With HSEsol, we obtain for the lanthanum iridium palladium silicide La2Ir3PdSi4 (P-4m2) a density of states within about 0.2 eV of the Fermi level of 0.480 states/eV per atom.
With rMS-RPBEl, we obtain for cubic perovskite BaNbO3 (+2% biaxial strain in the (110) plane, other dimensions held) a density of states within about 0.2 eV of the Fermi level of 0.272 states/eV per atom, an energy relative to the unstrained cell of 12.03 meV/atom and a mean in-plane stress, positive in tension of 7.030 GPa.
With TASK, we obtain for V2MoS4Se2 (P-6m2) (on the lattice of W2MoS4Se2) a density of states within about 0.2 eV of the Fermi level of 0.092 states/eV per atom, a spin polarisation near the Fermi level of 50.39 % and a largest spin moment on one atom of 1.271 μB.
Calculations on Hf2NbSe2Te4 (P3m1) (+4.5% biaxial strain in the (0001) plane) with TASK yield a density of states within about 0.2 eV of the Fermi level of 0.298 states/eV per atom.
Calculations on SrCa3Ge6 (Pm) with HISS yield a density of states within about 0.2 eV of the Fermi level of 0.091 states/eV per atom.
Calculations on Y3PdNiCuSi3 (P-6) (-2.4% biaxial strain in the (0001) plane) with MS1 yield a density of states within about 0.2 eV of the Fermi level of 0.337 states/eV per atom.
With vdW-DF-C09, we obtain for ordered Zr0.5Ti0.5Se2 (P2/m) a density of states within about 0.2 eV of the Fermi level of 0.207 states/eV per atom.
With HSE06, we obtain for the Ti-Ag compound Ti2Ag3 (I4/mmm) (at 15 GPa) a density of states within about 0.2 eV of the Fermi level of 0.404 states/eV per atom, a spin polarisation near the Fermi level of -5.00 % and a largest spin moment on one atom of 0.906 μB.
With r2SCAN, we obtain for B2 plutonium selenide a density of states within about 0.2 eV of the Fermi level of 0.751 states/eV per atom, a mean Fermi velocity of 2.267 10⁵ m/s, a spin polarisation near the Fermi level of 99.69 % and a largest spin moment on one atom of 5.403 μB.
With r2SCAN, we obtain for the Mo-Ir-Co compound MoIr2Co (Cmcm) (+0.75% biaxial strain in the (001) plane) a density of states within about 0.2 eV of the Fermi level of 0.862 states/eV per atom, an energy relative to the unstrained cell of 2.839 meV/atom and a mean in-plane stress, positive in tension of 4.553 GPa.
With PBEsol, we obtain for the Ba-Ir-Cu-Al compound Ba2IrCuAl4 (Amm2) (-1.2% biaxial strain in the (100) plane) a density of states within about 0.2 eV of the Fermi level of 0.552 states/eV per atom, an energy relative to the unstrained cell of 2.033 meV/atom and a mean in-plane stress, positive in tension of -1.200 GPa.
Calculations on Ti3NbC2N2 (R3m) (-4.5% uniaxial strain along [11-20]) with PBEsol yield a density of states within about 0.2 eV of the Fermi level of 0.352 states/eV per atom, an energy relative to the unstrained cell of 30.91 meV/atom and a uniaxial stress, positive in tension of -22.37 GPa.
With TASK, we obtain for the scandium zirconium tantalum nitride Sc2ZrTaN4 (P2/m) a density of states within about 0.2 eV of the Fermi level of 0.259 states/eV per atom.
With HISS, we obtain for LaCeCu2Si2 (P-3m1) a density of states within about 0.2 eV of the Fermi level of 0.227 states/eV per atom, a spin polarisation near the Fermi level of 19.86 % and a largest spin moment on one atom of 0.987 μB.
With PBEsol, we obtain for the strontium copper oxide SrCu3O4 (P4/mmm) a density of states within about 0.2 eV of the Fermi level of 0.333 states/eV per atom and a largest spin moment on one atom of 0.340 μB.
Calculations on the silver chloride Ag3Cl5 (C2/m) with vdW-DF2 yield a density of states within about 0.2 eV of the Fermi level of 0.408 states/eV per atom.